Sn2GeSiAs4 [I-42m]
functional: PET-MAD-S 1.6 (machine-learned potential)
remark: without LO-TO splitting
highest-frequency Γ mode without LO–TO splitting: 338 cm^-1

trigonal Bi6Ga5In [P3m1]
functional: PET-OMAD-S (machine-learned potential)
average volume per atom: 32.7 Å³/atom

orthorhombic C6Ge5W [C222], at a pressure of 3 GPa
functional: r²SCAN
DOS within ~0.4 eV of E_F: 0.306 states/eV per atom

cubic Ge2Pt [Fm-3m]
functional: optB86b-vdW
remark: without LO-TO splitting
highest-frequency Γ mode without LO–TO splitting: 163 cm^-1

tetragonal CsLiSe2Zn [I-4m2]
functional: MACE-MPA-0+D3(BJ) (machine-learned potential)
G_H: 18.76 GPa
modulus of elasticity (Hill average): 46.06 GPa
elastic stiffness coefficient c11: 60.67 GPa
elastic stiffness coefficient c12: 11.29 GPa
elastic stiffness coefficient c13: 17.68 GPa
elastic stiffness coefficient c33: 41.17 GPa

tetragonal Ag2Au3 [I4/mmm]
functional: HSE06
remark: doubtful
DOS within ~0.2 eV of E_F: 0.192 states/eV per atom

trigonal Ge2SSe2Te [P3m1]
functional: rVV10
lowest Γ-point phonon frequency excluding acoustic modes (imaginary reported as negative): 16.46 cm^-1

Ba2NaIn [Fm-3m]
functional: PET-OMAD-S (machine-learned potential)
average volume per atom: 39.7 Å³/atom